PBEsol predicts that ordered K0.8Na0.2Cl in C2/m has a lattice parameter a of 14.33 angstrom, a lattice constant b of 4.307 angstrom and a length of lattice vector c of 10.59 angstrom.
PBEsol gives the (100) facet of YAP (yttrium orthoaluminate) (thickness t = 10.7 Å) an electron affinity of 2.75 eV.
SevenNet-l3i5 (machine-learned potential) gives GeHfSiO6 in P2 (remark: doubtful: the cell and its end members may not have kept one structure) an E_mix (ref. GeSi2O6 and GeHf2O6, both C222) of -1.706 meV/atom.
r2SCAN+rVV10 gives the (100) surface of BaFe2S4 in I4/m (10.9 Å film) (remark: doubtful: it includes the strain energy of another functional's geometry) a γ_surf of 0.46 J m⁻².